Simulation summary

When the neutral tin vacancy (V$_\text{Sn}$) in trigonal ordered Sn$_{0.25}$Si$_{0.75}$ (space group P$\bar{3}$m1) (32-atom simulation cell, Sn-rich chemical potentials) is calculated with r²SCAN (remark: doubtful: it includes the strain energy of another functional's geometry), the E$_f$ is 1.68 eV.
We ran optB88-vdW on tetragonal YTh (space group P4/mmm) and found that its mean atomic volume is 31.8 A^3/atom.
We ran r²SCAN on cadmium at the lithium position (Cd$_\text{Li}$) in trigonal LiAuSn$_2$ (space group P$\bar{3}$m1) (1 out of 9) and found that its N(E) within ~0.4 eV of E$_F$ is 0.325 states/eV per atom.
When a tetragonal VNbO$_4$(100) slab (space group I$\bar{4}$m2) (film thickness 3.9 Å) is calculated with RPBE, the WF is 4.39 eV.
We ran r²SCAN on the (110) surface of LiBi (space group P4/mmm) (4.7 Å film) and found that its WF is 3.35 eV.
When zinc at the mercury position (Zn$_\text{Hg}$) in cubic BaHg (space group Pm$\bar{3}$m) (1 out of 16) is calculated with GGA-PBE, the lattice parameter along the a axis is 4.203 Å, the average distance from the impurity site to the 8 nearest atoms is 3.619 Å and the change in average atomic volume is -0.442 %.
When the (11-20) surface of InGaPSb (space group P3m1) (6.3 Å film) is calculated with GGA-PBE, the ionization potential is 5.05 eV.
When a neutral Si vacancy (site 2 of 4) in Si2CGe (space group P3m1) (32-atom cell) is calculated with GGA-PBE, the N(E) within ~0.4 eV of E$_F$ is 0.166 states/eV per atom.
We ran GGA-PBEsol on the (11-20) surface of AgInSn (space group P3m1) (5.0 Å film) (remark: doubtful) and found that its N(E) within ~0.2 eV of E$_F$ is 0.436 states/eV per atom.
We ran GGA-PBEsol on HfZrCSe (space group R3m) (under -2.4% of biaxial strain in the (0001) plane) and found that its lattice parameter along the a axis is 3.352 Å and its cell parameter along the c axis is 19.04 Å.
When a neutral O interstitial in Ga2NAs (space group R3m) (28-atom cell, from the pure elements) is calculated with SevenNet-0 (machine-learned potential), the E$_f$ is -2.70 eV.
We ran GGA-PBEsol on gold at the silver position (Au$_\text{Ag}$) in rhombohedral AgAl$_6$ (space group R$\bar{3}$) (1 out of 4) and found that its N(E) within ~0.4 eV of E$_F$ is 0.379 states/eV per atom.
When neutral palladium on the selenium site (Pd$_\text{Se}$) in trigonal PdTeSe (space group P3m1) (27-atom supercell, elemental reference states) is calculated with GGA-PBE (remark: doubtful), the E$_f$ is 0.31 eV.
We ran PBE+D3(BJ) on iodine at the selenium position (I$_\text{Se}$) (next to 1 Bi and 2 Sb) in a sheet of BiSbSe$_2$Te (1 out of 8) and found that its WF is 4.58 eV.
When a rock salt HfC(001) slab (space group Fm$\bar{3}$m) (film thickness 13.8 Å) is calculated with GGA-PBE, the N(E) within ~0.2 eV of E$_F$ is 0.144 states/eV per atom.
When a sheet of tetragonal PbSnO$_2$ (space group P4mm) (1-layer) is calculated with MACE-MPA-0 (machine-learned potential) (remark: doubtful: it includes the strain energy of another functional's geometry), the formation energy from the elements is -1.31 eV/atom.